First-principles data

ordered Ga0.75Al0.25P [#215], Si_{P}, alloy with an ordered atomic arrangement by r2SCAN with HSE06 band edges (remark: this method missed its lab check) => highest stable charge state 0.00 e, lowest stable defect charge state -1 e
Ga7AlAs8 [F-43m], Na on Al's site, an ordered alloy by hybrid DFT (HSE06) (remark: a further charge may be stable) => highest stable charge state 0.00 e, lowest stable defect charge state -2 e
rhombohedral BaTiO3 [R3m], N on O's site by DD-RSH-CAM (remark: a further charge may be stable; this method missed its lab check) => highest stable charge state 5 e, lowest stable defect charge state -1 e
BiSbTe3 [#10], Cu_{i}, alloy with an ordered atomic arrangement by hybrid DFT (HSE06) (remark: a lower state may be missing; this method missed its lab check) => highest stable charge state 1 e, lowest stable defect charge state 0.00 e